Calculations on cubic In2MgCa [Fm-3m, cubic] with r2SCAN meta-GGA yield a mean on-site force constant Φ_ii of Ca of 69 N/m, a mean on-site force constant Φ_ii of Mg of 39 N/m and a mean on-site force constant Φ_ii of In of 52 N/m.
With r²SCAN+rVV10, we obtain for tetragonal GaCuGeTe4 [I-4, tetragonal] a mean on-site force constant Φ_ii of Cu of 67 N/m, a mean on-site force constant Φ_ii of Ga of 124 N/m, a mean on-site force constant Φ_ii of Ge of 158 N/m and a mean on-site force constant Φ_ii of Te of 112 N/m.
Calculations on monoclinic Cr2Zn2O7 [C2/c, monoclinic] with r²SCAN+U yield a mean on-site force constant Φ_ii of Zn of 144 N/m, a mean on-site force constant Φ_ii of Cr of 678 N/m and a mean on-site force constant Φ_ii of O of 215 N/m.
With r2SCAN meta-GGA, we obtain for northupite (Na3MgC2O6Cl) a mean on-site force constant Φ_ii of Na of 47 N/m, a mean on-site force constant Φ_ii of Mg of 172 N/m, a mean on-site force constant Φ_ii of C of 918 N/m, a mean on-site force constant Φ_ii of O of 403 N/m and a mean on-site force constant Φ_ii of Cl of 37 N/m.
With r2SCAN meta-GGA, we obtain for tetragonal ScRb2Si4O10F [I4/m, tetragonal] a mean on-site force constant Φ_ii of Rb of 47 N/m, a mean on-site force constant Φ_ii of Sc of 275 N/m, a mean on-site force constant Φ_ii of Si of 768 N/m, a mean on-site force constant Φ_ii of O of 356 N/m and a mean on-site force constant Φ_ii of F of 98 N/m.
Calculations on CaVP2O7 [P-1] with r²SCAN+U yield a mean on-site force constant Φ_ii of Ca of 114 N/m, a mean on-site force constant Φ_ii of V of 201 N/m, a mean on-site force constant Φ_ii of P of 1031 N/m and a mean on-site force constant Φ_ii of O of 363 N/m.
With r2SCAN meta-GGA, we obtain for orthorhombic CdBiS2Cl [Pnma, orthorhombic] a mean on-site force constant Φ_ii of Bi of 108 N/m, a mean on-site force constant Φ_ii of Cd of 72 N/m, a mean on-site force constant Φ_ii of S of 105 N/m and a mean on-site force constant Φ_ii of Cl of 45 N/m.
With r2SCAN meta-GGA, we obtain for alpha-quartz silica [P3_221, trigonal] a mean on-site force constant Φ_ii of Si of 788 N/m and a mean on-site force constant Φ_ii of O of 418 N/m.
With r²SCAN+rVV10, we obtain for monoclinic Bi3SbS6 [P2_1/m, monoclinic] a mean on-site force constant Φ_ii of Bi of 101 N/m, a mean on-site force constant Φ_ii of Sb of 95 N/m and a mean on-site force constant Φ_ii of S of 84 N/m.
Calculations on monoclinic Fe2Rb4O5 [C2/c, monoclinic] with r²SCAN+U yield a mean on-site force constant Φ_ii of Rb of 43 N/m, a mean on-site force constant Φ_ii of Fe of 338 N/m and a mean on-site force constant Φ_ii of O of 155 N/m.
Calculations on orthorhombic AlLa3O6 [Cmc2_1, orthorhombic] with r2SCAN meta-GGA yield a mean on-site force constant Φ_ii of La of 203 N/m, a mean on-site force constant Φ_ii of Al of 418 N/m and a mean on-site force constant Φ_ii of O of 162 N/m.
With r2SCAN meta-GGA, we obtain for hexagonal Sc5Te3 [P6_3/mcm, hexagonal] a mean on-site force constant Φ_ii of Sc of 92 N/m and a mean on-site force constant Φ_ii of Te of 124 N/m.
Calculations on marcasite iron ditelluride with r2SCAN meta-GGA yield a mean on-site force constant Φ_ii of Fe of 198 N/m and a mean on-site force constant Φ_ii of Te of 170 N/m.
Calculations on monoclinic Tl2B2Se7 [C2/c, monoclinic] with r²SCAN+rVV10 yield a mean on-site force constant Φ_ii of Tl of 24 N/m, a mean on-site force constant Φ_ii of B of 220 N/m and a mean on-site force constant Φ_ii of Se of 146 N/m.
Calculations on orthorhombic SnMgCaO4 [Imma, orthorhombic] with r2SCAN meta-GGA yield a mean on-site force constant Φ_ii of Ca of 181 N/m, a mean on-site force constant Φ_ii of Mg of 142 N/m, a mean on-site force constant Φ_ii of Sn of 422 N/m and a mean on-site force constant Φ_ii of O of 192 N/m.
With r2SCAN meta-GGA, we obtain for YAuAl [Pnma] a mean on-site force constant Φ_ii of Y of 97 N/m, a mean on-site force constant Φ_ii of Au of 99 N/m and a mean on-site force constant Φ_ii of Al of 104 N/m.
Calculations on monoclinic UCsCl4 [C2/c, monoclinic] with r²SCAN+U yield a mean on-site force constant Φ_ii of Cs of 22 N/m, a mean on-site force constant Φ_ii of U of 154 N/m and a mean on-site force constant Φ_ii of Cl of 55 N/m.
Calculations on alpha-thorium dicarbide with r2SCAN meta-GGA yield a mean on-site force constant Φ_ii of Th of 180 N/m and a mean on-site force constant Φ_ii of C of 344 N/m.
With r2SCAN meta-GGA, we obtain for YAg2ScO4 [P-3m1] a mean on-site force constant Φ_ii of Ag of 128 N/m, a mean on-site force constant Φ_ii of Y of 275 N/m, a mean on-site force constant Φ_ii of Sc of 177 N/m and a mean on-site force constant Φ_ii of O of 180 N/m.
With r2SCAN meta-GGA, we obtain for triclinic SrAl2P4O14 [P-1, triclinic] a mean on-site force constant Φ_ii of Sr of 95 N/m, a mean on-site force constant Φ_ii of Al of 316 N/m, a mean on-site force constant Φ_ii of P of 1062 N/m and a mean on-site force constant Φ_ii of O of 396 N/m.
With r²SCAN+rVV10, we obtain for tetragonal V4S9Br4 [P4/nmm, tetragonal] a mean on-site force constant Φ_ii of V of 253 N/m, a mean on-site force constant Φ_ii of S of 184 N/m and a mean on-site force constant Φ_ii of Br of 77 N/m.
Calculations on rhombohedral NbIr3Ba4O12 [R-3m, rhombohedral] with r2SCAN meta-GGA yield a mean on-site force constant Φ_ii of Ba of 87 N/m, a mean on-site force constant Φ_ii of Ir of 619 N/m, a mean on-site force constant Φ_ii of Nb of 415 N/m and a mean on-site force constant Φ_ii of O of 195 N/m.
With r2SCAN meta-GGA, we obtain for ErBi2O4Cl [P4/mmm] a mean on-site force constant Φ_ii of Er of 190 N/m, a mean on-site force constant Φ_ii of Bi of 228 N/m, a mean on-site force constant Φ_ii of O of 165 N/m and a mean on-site force constant Φ_ii of Cl of 32 N/m.
With r2SCAN meta-GGA, we obtain for Ag2Al2Se3S [C2] a mean on-site force constant Φ_ii of Ag of 45 N/m, a mean on-site force constant Φ_ii of Al of 176 N/m, a mean on-site force constant Φ_ii of Se of 137 N/m and a mean on-site force constant Φ_ii of S of 149 N/m.
With r²SCAN+U, we obtain for Mg2ZnMnO4 [I-42m] a mean on-site force constant Φ_ii of Mg of 213 N/m, a mean on-site force constant Φ_ii of Zn of 172 N/m, a mean on-site force constant Φ_ii of Mn of 174 N/m and a mean on-site force constant Φ_ii of O of 199 N/m.
With r²SCAN+U+rVV10, we obtain for monoclinic VTl2Br2Cl4 [C2/m, monoclinic] a mean on-site force constant Φ_ii of Tl of 19 N/m, a mean on-site force constant Φ_ii of V of 194 N/m, a mean on-site force constant Φ_ii of Br of 65 N/m and a mean on-site force constant Φ_ii of Cl of 73 N/m.
With r²SCAN+rVV10, we obtain for triclinic RhPS4 [P-1, triclinic] a mean on-site force constant Φ_ii of Rh of 258 N/m, a mean on-site force constant Φ_ii of P of 365 N/m and a mean on-site force constant Φ_ii of S of 170 N/m.
Calculations on CaTi2O4-type magnesium chromite with r²SCAN+U yield a mean on-site force constant Φ_ii of Mg of 134 N/m, a mean on-site force constant Φ_ii of Cr of 370 N/m and a mean on-site force constant Φ_ii of O of 233 N/m.
With r²SCAN+rVV10, we obtain for BiScS3 [P21/m] a mean on-site force constant Φ_ii of Bi of 113 N/m, a mean on-site force constant Φ_ii of Sc of 130 N/m and a mean on-site force constant Φ_ii of S of 102 N/m.
Calculations on calcioaravaipaite (AlPbCa2F9) with r²SCAN+rVV10 yield a mean on-site force constant Φ_ii of Ca of 156 N/m, a mean on-site force constant Φ_ii of Pb of 98 N/m, a mean on-site force constant Φ_ii of Al of 397 N/m and a mean on-site force constant Φ_ii of F of 119 N/m.
With r2SCAN meta-GGA, we obtain for CaScO(BO3) [Pnma] a mean on-site force constant Φ_ii of Ca of 150 N/m, a mean on-site force constant Φ_ii of Sc of 248 N/m, a mean on-site force constant Φ_ii of B of 616 N/m and a mean on-site force constant Φ_ii of O of 283 N/m.
Calculations on MgTaNbO6 [P21212] with r2SCAN meta-GGA yield a mean on-site force constant Φ_ii of Mg of 144 N/m, a mean on-site force constant Φ_ii of Ta of 567 N/m, a mean on-site force constant Φ_ii of Nb of 540 N/m and a mean on-site force constant Φ_ii of O of 244 N/m.